Calculated properties

Y3Ru2Zn (P4/mmm), (101) surface, 12.9 Å film | WC | electronic DOS in a window of about ±0.2 eV centered on the Fermi energy 0.653 states/eV per atom
Mo3V8(110) surface (C2/m, #12), film 7.9 angstroms in thickness | HSE (remark: doubtful: it includes the strain energy of another functional's geometry) | surface energy per unit area 2.98 J/m²
Cl2Fe2O4Sr3 (I4/mmm, #139), neutral Sr vacancy (8-fold site), periodic cell with 33 atoms | DFT-LDA | electronic DOS in a window of about ±0.4 eV centered on the Fermi energy 0.349 states/eV per atom | electron spin polarization in an energy window around EF -61.92 % | total magnetic moment per cell 21.77 μB | highest spin moment of any atom 3.213 μB
chalcopyrite CuGaSe2, substitutional Mo on the Ga site, site fraction 1/8 | SOGGA | total magnetic moment per cell 1.073 μB | highest spin moment of any atom 0.804 μB
As4Pd3Sr2Ti (P-4m2, #115), neutral antisite Sr on the Ti sublattice, 40-atom simulation cell, with respect to the elemental phases | PET-OMAD-S (machine-learned potential) | ΔEf 0.34 eV
MgRhScZn(110) surface (F-43m, #216), film 4.5 angstroms in thickness | GGA-PBEsol | surface energy per unit area 1.24 J/m²
Ge2MgO6Sn (R3, #146), atomically thin sheet, 1-layer-thick film | GGA-PBEsol (remark: doubtful) | valence band maximum below the vacuum level 5.89 eV
InSb2Se (R3m, #160), atomically thin sheet, number of layers: 2 | rVV10 | electronic DOS in a window of about ±0.2 eV centered on the Fermi energy 0.399 states/eV per atom
φ-AgIn2, substitutional Cu on the Ag site, site fraction 1/8 | GGA-PBEsol | substitution energy 0.18 eV
RhPd (P-3m1) | r²SCAN | cell volume per atom 14.4 Å^3/atom
Mo3Ni (Pm-3n, #223), substitutional Pb on the Mo site, site fraction 1/24 | HSE | electronic DOS in a window of about ±0.4 eV centered on the Fermi energy 0.716 states/eV per atom
ordered Sn0.375Ge0.375Si0.25 (Pmm2, #25), substitutional Pb on the Sn site (next to 4 Si), site fraction 1/12 | mBEEF (remark: doubtful: it includes the strain energy of another functional's geometry) | substitution energy 0.57 eV
AgGaSc2 (Fm-3m, #225), neutral antisite Ga on the Ag sublattice, periodic cell with 32 atoms | DFT-LDA | electronic DOS in a window of about ±0.4 eV centered on the Fermi energy 0.831 states/eV per atom
Mg2O4Si (Cmc21, #36), substitutional Cr on the Si site, site fraction 1/6 | HSE (remark: doubtful: two programs disagree under PBEsol) | highest spin moment of any atom 1.760 μB
Y3Au2Ag3 (P-62m) | r²SCAN+SOC (remark: doubtful: it includes the strain energy of another functional's geometry) | heat of formation -0.61 eV/atom
WMoGeSi3 (P4mm), neutral Ge-on-Mo antisite, 24-atom cell | GGA-PBEsol | electronic DOS in a window of about ±0.4 eV centered on the Fermi energy 0.303 states/eV per atom
GeBiTe3 (P-1), As substituting for Ge, 1 in 6 | r²SCAN+SOC (remark: doubtful: it includes the strain energy of another functional's geometry) | substitution energy -0.01 eV
MgCd4S5 (R3m), (11-20) surface, 6.2 Å film | GGA-PBEsol | calculated min. direct gap 1.948 eV
Ag6SbSn (P4/mmm, #123), substitutional In on the Sn site, site fraction 1/4 | r²SCAN (remark: doubtful) | substitution energy -0.26 eV
In4GaAs3Sb2 (Cm), (010) surface, 8.7 Å film | PBEsol+D3(BJ) | valence band maximum below the vacuum level 4.69 eV
Cr16MoNb4V3 (P-43m, #215) | PET-OMat-S (machine-learned potential) | G_Hill 56.88 GPa | Hill-averaged Young's modulus 156.7 GPa | highest Γ-point phonon frequency of the simulation cell 410.9 cm^-1 | alloy formation enthalpy from the F-43m parent compounds NbVCr4 and NbMoCr4 0.905 meV/atom | Hill-averaged Poisson ratio 0.377 | aggregate compressional wave velocity VP 6.196 km s⁻¹
AlCrFeHf (F-43m, #216), substitutional Os on the Fe site, site fraction 1/8 | r²SCAN+rVV10 (remark: doubtful) | total magnetic moment per cell 24 μB | highest spin moment of any atom 3.307 μB
GaMg6Sn (P4/mmm, #123) | vdW-DF3-opt1 | electronic DOS in a window of about ±0.4 eV centered on the Fermi energy 0.375 states/eV per atom
Co2FeAl (Fm-3m), Cd substituting for Al, 1 in 8 | GGA-PBEsol | substitution energy 2.48 eV
Li5O4Ru (C2/m, #12) | HSE | heat of formation -1.78 eV/atom
As4BeCdGe2 (I-4, #82) | HSE | cell volume per atom 22.4 Å^3/atom
La3CrAl3Ge2 (P-62m) | SevenNet-l3i5 (machine-learned potential) | elastic stiffness c44 45.83 GPa | Hill-averaged Poisson ratio 0.311 | aggregate compressional wave velocity VP 4.415 km s⁻¹ | polycrystalline transverse sound velocity 2.314 km s⁻¹ | θD from the mean sound velocity 273.3 K
Co2Ni2Pt, (001)-cut slab, thickness ≈ 8 Å, indexed as {110} in the underlying tetragonal cell, Pd substituted for the outermost Co | HSE | electronic DOS in a window of about ±0.2 eV centered on the Fermi energy 0.233 states/eV per atom | electron spin polarization in an energy window around EF -13.43 % | highest spin moment of any atom 2.270 μB
GePdSe3 (C2/m, #12), substitutional Cl on the Se site (site 1 of 3), site fraction 1/18 | HSE (remark: doubtful: it includes the strain energy of another functional's geometry) | substitution energy 0.86 eV
AlCaZn (C2/m, #12), substitutional Cd on the Zn site, site fraction 1/12 | GGA-PBEsol | electronic DOS in a window of about ±0.4 eV centered on the Fermi energy 0.481 states/eV per atom
CaMnF6 (Fm-3m) | PET-OMat-S (machine-learned potential) | cell volume per atom 17.3 Å^3/atom
MnSi2, (001)-cut slab, roughly 15 Å in thickness, outermost Si sites occupied by Sn | HSE | electronic DOS in a window of about ±0.2 eV centered on the Fermi energy 0.277 states/eV per atom | electron spin polarization in an energy window around EF -62.01 % | highest spin moment of any atom 2.789 μB